Cu2C3S3 (100) (P-1); DFT-r2SCAN; surface energy: 0.29 J/m²
MnCo5Al4 (P4/mmm), (103) surface; DFT-r2SCAN; surface energy: 2.50 J/m²